Calculations on a single Al adatom at a B step (with a triangular microfacet), with In in every second site of its edge, of Al(111) with r2SCAN+rVV10 (remark: the adatom is metastable, as it's lower once it enters or rearranges the surface; the added element's arrangement is assumed) yield a dNN(Al) at the step foot of 2.70 angstrom and an absolute Hirshfeld spin magnetic moment at the base of the step of 0.00 μB.